Simulation summary

[HSE] Ni₂RuSi₅Ti₂ (space group I4mm), I4mm ordering, 69% unlike pairs: density of states within about 0.4 eV of the Fermi level = 0.332 states/eV per atom
[GGA-PBEsol] Cs2Li4ReO6 (space group P-3m1): lowest optical phonon at the zone centre (negative if imaginary) = -51.31 cm⁻¹